rev-vdW-DF2//r2SCAN+rVV10 gives MoCl5 adsorbed on dried non-crystalline SiO2 featuring exposed, strained Si sites and free OH groups at an areal density of 1.4 nm⁻² (1.45 nm² surface unit cell) (remark: not checked against measurements; one patch of a glass that a learned potential made; the slab has a lower form) an energy of molecular adsorption, with negative values meaning bound of -0.77 eV.

r2SCAN meta-GGA predicts that an O atom (bonded to 2 In, 1 Ga and 1 Zn; to 2 In and 1 Ga without the defect; 3.60 Å from the defect) at interstitial H (charge +1; as a hydroxyl; nearest metals Zn at 2.4 Å, In at 2.6 Å, Ga at 2.6 Å, In at 2.7 Å and In at 2.8 Å) in amorphous mixed oxide of indium, gallium and zinc in the atomic proportions 10:1:1 (remark: not checked against measurements; a learned potential made the glass; without the cell's charged background, about 0.2 eV higher per unit of positive charge; with the core hole its sign may differ) has an initial-state O 1s core-level shift (CLS) from the mean O binding energy in the defect-free film of 0.55 eV and an initial-state O 1s core-level binding energy shift relative to the same atom in the defect-free structure of 0.44 eV.